Computed values

r2SCAN run on Pd8CuAuIn6 intermetallic (space group I4/mmm) finished: computed VBM–CBM gap = 0.00 eV
HSE06 run on CoPd3Au2Sn8 intermetallic (space group Pm) finished: computed VBM–CBM gap = 0.00 eV
PBEsol run on TiMn2Ga intermetallic (space group P4/mmm) (remark: doubtful) finished: computed VBM–CBM gap = 0.00 eV
r2SCAN run on LaBi2 (space group P4/nmm) finished: computed VBM–CBM gap = 0.00 eV